Simulation summary

* monoclinic HfO2 (P21/c), S on O's site next to Ta on Hf's site, charge 0, spin 1/2, on the O site with 3 Hf at a mean 2.08 Å, about C1 symmetry, nucleus: Hf with 6 O at 2.04 to 2.34 Å and 1 S at 2.38 Å, 4.43 Å from the atom with the most spin: DD-PBE0 on HSE06 geometries (remark: hardly checked against measurements for such a metal; the isotropic part lacks core polarization) isotropic ¹⁷⁷Hf hyperfine coupling a 21.4 MHz, axial ¹⁷⁷Hf hyperfine coupling b (A∥ = a + 2b) 1.13 MHz